Calculated properties

We ran PBEsol ΔSCF on r2SCAN+rVV10 geometries on a surface O atom (bonded to Ir, and to W of the adsorbate; 0.8 Å above the adsorbate-free surface's top heavy atom) beside reacted WCl6 (split into Cl5W (on Ir and O) and Cl (on Ir)) on Ir(111) with one fcc-bound O atom per four top-layer Ir atoms (2×2 periodicity) (adsorbate coverage of 0.98 per nm²) (remark: its lab check passed, but had no case like this; other products may be lower) and found that its O 1s binding energy (referenced to the Fermi level, calibrated to one measured line) is 530.85 eV.

We ran rev-vdW-DF2 on dissociation of adsorbed C2H2 into 2 adsorbed CH on the Si-terminated NbSi2(10-12) surface (remark: not checked against measurements) and found that its reaction energy for separately adsorbed reactants and products is -0.37 eV.

We ran binary-encounter-Bethe (BEB) theory on Hartree-Fock orbitals with an ωB97M-V threshold on gaseous BMe2(SMe) (name: (methanethiolato)dimethylborane) (remark: not checked against measurements) and found that its total electron-impact ionization cross section Q_ion(10 eV) is 0.120 Å², its total electron-impact ionization cross section Q_ion(12 eV) is 0.623 Å², its total electron-impact ionization cross section Q_ion(15 eV) is 1.89 Å², its total electron-impact ionization cross section Q_ion(20 eV) is 5.21 Å², its total electron-impact ionization cross section Q_ion(30 eV) is 9.86 Å² and its total electron-impact ionization cross section Q_ion(50 eV) is 13.6 Å².

When atomic Br (one atom) on free-standing graphene with a single-ring hexavacancy lined by 6 O atoms in place of its rim carbons is calculated with HSE06-D3(BJ) on r2SCAN+rVV10 geometries (remark: r2SCAN+rVV10 missed the one such barrier measured; the atom probably desorbs more easily than it passes; partly strain, at r2SCAN+rVV10's lattice constant), the activation energy for crossing the sheet from the site where it lands is 1.19 eV.

When the gas-phase ligand exchange ScBr3 + AlH3 → ScHBr2 + AlH2Br is calculated with r2SCAN-D4//ωB97X-D3(BJ) (remark: not checked against measurements), the ΔH of reaction at 298 K is 65.1 kJ/mol.

We ran scalar-relativistic ωB97M-V on the silicon–rhenium neutral-atom pair in isolation (energy: CM frame, scattering: classical, potential: repulsive part, state: lowest found) (remark: not checked against measurements) and found that its MTCS at 100 eV is 3.93 Å², its MTCS at 300 eV is 2.42 Å², its MTCS at 1000 eV is 1.26 Å² and its MTCS at 3000 eV is 0.643 Å².

We ran r2SCAN ΔSCF on r2SCAN+rVV10 geometries on an F atom (bonded to Mo; 4.3 Å above the adsorbate-free surface's top heavy atom; one of 2 alike) of intact adsorbed MoF6 on bare NiSi(010), in the setting Pnma, whose b is the shortest axis (coverage 0.89 per nm²) (remark: not checked against measurements; the thin slab distorts; the surface is metastable, as it has a lower form; partly dissociated, with a bond stretched by over 18%; at best metastable, as a reacted form is lower) and found that its F 1s initial-state shift vs. Mo-bound F in MoF6(g), adsorbate-free surface work function added is -2.46 eV.

We ran r2SCAN+rVV10 on the reaction Si-O + H2 → Si-H + H-O of one molecule with one Si-O bond in methylated silica glass (SiCOH) with equal numbers of methyl groups and Si atoms (simulation cell Si22C22O33H66) (at the transition state for one 1.64 Å bond selected for low TS energy, attacked Si coordinated to 2 O and 2 C, leaving O to 2 Si at 137° to that bond) (remark: the glass is a bond-switching model) and found that its partial-Hessian imaginary frequency (remaining host atoms fixed) is 669 cm-1, its Si–O distance for the scissile bond (attacked to departing atom) is 1.86 Å, its Si–H distance (attacked atom to the molecule's attacking atom) is 1.72 Å, its interatomic distance between the reacting molecule's attacking H and the migrating H is 1.28 Å and its interatomic distance between the departing O and the migrating H is 1.06 Å.

We ran RPBE + Boltzmann transport with electron-phonon scattering on Li3Pb [Fm-3m] (remark: the same calculation in r2SCAN missed its lab check) and found that its intrinsic (phonon-limited) resistivity ρ at 295 K is 17.1 μΩ-cm and its λ_mfp at 295 K, from ρλ/ρe-ph is 7.80 nm.

We ran PBEsol (partly with r2SCAN force constants) + T-matrix and Boltzmann transport on Zn incorporated on the Ga sublattice (ZnGa) in GaN (defects of charge -1 at 1 × 10²⁰ cm⁻³, no scattering by free electrons or holes) (remark: the same calculation in r2SCAN missed its lab check on dopants that give free carriers; the defect's scattering is probably a little low) and found that its mean phonon-defect scattering rate τ⁻¹ at 1 THz from the force-constant perturbation VK alone is 0.014 ns⁻¹, its mean phonon-defect scattering rate τ⁻¹ at 1.5 THz from the force-constant perturbation VK alone is 0.069 ns⁻¹, its mean phonon-defect scattering rate τ⁻¹ at 2 THz from the force-constant perturbation VK alone is 0.23 ns⁻¹, its mean phonon-defect scattering rate τ⁻¹ at 3 THz from the force-constant perturbation VK alone is 1.7 ns⁻¹, its mean phonon-defect scattering rate τ⁻¹ at 4 THz from the force-constant perturbation VK alone is 20 ns⁻¹ and its mean phonon-defect scattering rate τ⁻¹ at 6 THz from the force-constant perturbation VK alone is 27 ns⁻¹.

We ran CCSD(T)//ωB97X-D3(BJ) on F⁻ formation from gaseous CHF2CF2CH2F by electron-induced ion-pair dissociation, leaving a rearranged CHF2CF2CH2⁺ fragment (parent molecule: 1,1,2,2,3-pentafluoropropane) (remark: not checked against measurements) and found that its thermodynamic threshold (T = 0 K) is 9.32 eV.

When the gas-phase reaction MoI3 + NH3 → MoI2(NH2) + HI is calculated with transition-state theory on r2SCAN-D4//PBE0-D3(BJ) (remark: not checked against measurements; the barrier from the reactants' complex may be much higher), the common logarithm of the pseudo-unimolecular rate constant in s⁻¹ at 200 °C with the co-reactant at 100 Pa is -3.8, the common logarithm of the pseudo-unimolecular rate constant in s⁻¹ at 300 °C with the co-reactant at 100 Pa is -2.5 and the common logarithm of the pseudo-unimolecular rate constant in s⁻¹ at 400 °C with the co-reactant at 100 Pa is -1.6.

We ran LAK on r2SCAN geometries on an O atom (bonded to 2 In, 1 Ga and 1 Zn; 3.99 Å from the defect) at interstitial H (charge -1; as a hydroxyl; nearest metals Zn at 2.2 Å, Zn at 2.4 Å, In at 2.8 Å, Ga at 2.9 Å and Zn at 3.1 Å) in amorphous InGaZnO4 (remark: such values missed their lab check; a learned potential made the glass; metals trap two of the electrons, and in HSE06 such forms are almost never as stable as charge +1; includes a lasting rearrangement of the glass) and found that its nuclear quadrupole coupling constant C_Q of ¹⁷O is -2.76 MHz.

When interstitial C near the interface of SiO2 on the polar faces of 4H-SiC (Δz = 4.2 Å into 4H-SiC from interface 1 (SiO2 on the (0001) Si face), bonded to 1 C + 2 Si when q = +2 and to 1 C + 3 Si when q = -2) is calculated with HISS (remark: one site in one model; a lower state of another sort isn't counted; its depth differs with its charge; the same calculation in HSE06 missed its lab check), the defect effective U parameter centered on charge state 0 is 1.47 eV and the defect effective U parameter centered on charge state -1 is 0.57 eV.

We ran PBEsol (partly with r2SCAN force constants) + T-matrix and Boltzmann transport on a substitutional W atom (WGe) in Ge (charge state 0, 2 unpaired spins, defect concentration 1e20 cm⁻³) (remark: the same calculation in r2SCAN missed its lab check; leaves out scattering by the defect's spin or reorientation; from a small supercell, whose images affect the defect strongly; the host's gap nearly or wholly closes in this functional) and found that its lattice contribution to thermal conductivity at 300 K including boundary scattering with Lb = 20 nm is 5.49 W/(m K), its lattice contribution to thermal conductivity at 300 K including boundary scattering with Lb = 100 nm is 9.71 W/(m K) and its lattice contribution to thermal conductivity at 300 K including boundary scattering with Lb = 1000 nm is 15.8 W/(m K).

When the aqueous cleavage of the Si-O bond of SiF3-OSi(OH)3 (a cluster model of SiO2) by water (helped by NH4⁺) (microsolvated by 3 extra waters, 1 mol/L etchant, associative route) is calculated with ωB97M-V/SMD//B3LYP-D4 (remark: this method missed its lab check), the Gibbs free energy barrier at 25 °C (largest rise from the reactants or any preceding minimum) is 39.5 kJ/mol, the log10(k_Eyring/s⁻¹) per bond at 25 °C with 1 mol/L etchant is 5.9 and the log_10 of the per-bond second-order Eyring rate constant (M⁻¹ s⁻¹) at 25 °C in the dilute limit is 5.9.

When a Zn atom (neighbours O at 1.88 and 1.92 Å; nearest metal Zn at 2.70 Å; 1.5 Å from the defect) with the most spin in its sphere at an O vacancy (charge +1; the missing O was bonded to 1 Ga and 2 Zn; nearest metals Zn at 1.5 Å, Zn at 1.8 Å, Ga at 2.9 Å, Zn at 3.0 Å and Zn at 3.5 Å) in non-crystalline Ga-Zn oxide of metal composition Ga:Zn = 1:5 is calculated with r²SCAN (remark: not checked against measurements; a learned potential made the glass; it may ionize in a larger cell; the isotropic part lacks core polarization; this form is never the stable one in HSE06), the isotropic ⁶⁷Zn hyperfine coupling constant is 476 MHz, the principal value of A(⁶⁷Zn) with the smallest magnitude is 466 MHz, the intermediate-magnitude principal component of the zinc-67 hyperfine interaction is 469 MHz and the principal value of A(⁶⁷Zn) with the largest magnitude is 494 MHz.

When α-Hf is calculated with r2SCAN+rVV10, the ΔV/V relative to rev-vdW-DF2, relaxed cells is 0.4 %.

When the Al vacancy on Al/Sc-terminated C15 Al2Sc(110) (bulk-terminated, minimum-surface-energy termination) is calculated with r2SCAN + transition-state theory with r2SCAN vibrations (remark: this method missed its lab check on pure metals' adatoms; its lowest form is Al vacancy plus Al on Sc's site plus Sc on Al's site; uses lower magnetic states in which it wasn't relaxed; this ideal face wouldn't be stable in equilibrium), the log10 of the surface-defect hopping diffusivity in cm²/s at 300 °C, transverse to [-110] is -20.7, the log10 [δ_sD_s (cm³/s)] across [-110], 100 °C, stoichiometric compound is -49.9, the log10 [δ_sD_s (cm³/s)] across [-110], 300 °C, stoichiometric compound is -35.1 and the log10 [δ_sD_s (cm³/s)] across [-110], 400 °C, stoichiometric compound is -31.1.

When hexagonal HfRuP is calculated with PBEsol + Boltzmann transport (remark: the same calculation in r2SCAN missed its lab check; the phonons aren't converged; the lattice has imaginary phonons at 295 K in one or more functionals; the mean free path is too short for Boltzmann transport to be reliable), the a-axis phonon-limited resistivity at 673 K is 688 μΩ-cm, the phonon-limited electrical resistivity along c at 673 K is 153 μΩ-cm and the directionally averaged electron-phonon resistivity at 673 K is 318 μΩ-cm.

When the aqueous conversion of [Cu(C2H3O2)(H2O)] (linear, singlet, ligand bound by 1 carboxyl O) to [Cu(C2H3O2)(H2O)3] (tetrahedral, singlet, ligand bound by 1 carboxyl O) (balanced by liquid water; ligand, in any protonation state: acetate) is calculated with ωB97M-V/SMD//B3LYP-D4 with no outer waters (remark: not checked against measurements), the standard Gibbs energy difference (products − reactants) at 25 °C is 29.8 kJ/mol.

When Rh migration by the vacancy mechanism in CuAl2 [I4/mcm] (on Al's site, paired with a vacancy of Al) is calculated with r²SCAN (remark: this method missed its lab check), the extrinsic diffusion activation energy (fixed vacancy concentration) is 0.88 eV.

When EtI adsorbed on bare β-Mo2N(001) (undissociated, 0.69 molecules/nm²) is calculated with r2SCAN+rVV10 (remark: this method missed its lab check; the surface is metastable, as it has a lower form; at best metastable, as a reacted form is lower in r2SCAN+rVV10), the ΔE_ads (negative means binding) is -1.27 eV.

When the O atom (of those within 4 Å) whose 1s level changes most at an O vacancy (charge +2) in amorphous multicomponent oxide with In, Ga and Zn cations in a mole ratio of 2:1:1 is calculated with r2SCAN with half a core hole (remark: such values missed their lab check; a learned potential made the glass; some sites aren't minima in HSE06; some sites include a lasting rearrangement of the glass), the shift in the centre of gravity of the O K-edge absorption with respect to the same atom in the absence of the defect, mean across 16 sites is -0.08 eV, the defect-induced shift of the O K-edge XAS centroid for the same atom (lowest of 16 sites) is -0.55 eV, the change in centroid energy of an atom's O K-edge absorption on introducing the defect, highest of 16 sites is 0.62 eV and the site-to-site variation in the centroid shift of the oxygen K-edge absorption spectrum (1σ, 16 sites) is 0.30 eV.